DFT results

With r²SCAN, we obtain for an O atom (neighbours In at 2.10 Å (which has 5 O), In at 2.14 Å (5 O), In at 2.19 Å (5 O), In at 2.21 Å (6 O); 3.18 Å from the defect) at an O vacancy holding one H (charge +1; as H on metal; the missing O was bonded to 2 In and 2 Zn; nearest metals Zn at 1.8 Å, Zn at 2.0 Å, In at 2.1 Å, In at 3.0 Å and In at 3.7 Å) in amorphous InZnO_x (In/Zn = 2/1) (remark: not checked against measurements; a learned potential made the glass; includes a lasting rearrangement of the glass; without the cell's charged background, about 0.2 eV higher per unit of positive charge; with the core hole its sign may differ) an initial-state contribution to the O 1s binding energy shift from the average over O atoms in the defect-free film of 0.63 eV and an O 1s binding energy shift in the initial-state approximation, relative to the same atom without the defect of 0.67 eV. With HSE, we obtain for substitutional Ru on the Ge site (RuGe) in rutile germanium dioxide (P4₂/mnm, #136) (charge 0, spin 1, about D2h symmetry, nucleus: Ge with 6 O at 1.86 to 1.92 Å, 2.91 Å from the atom with the most spin, mean of 2 alike) a nuclear quadrupole coupling constant CQ of ⁷³Ge of -23.3 MHz, a nuclear quadrupole coupling asymmetry η of 0.80, a N↑ − N↓ in the atom's Voronoi cell of -0.002 electrons, a PAW-sphere s spin population of the atom of -0.002 electrons and a PAW-sphere p spin population of the atom of -0.001 electrons.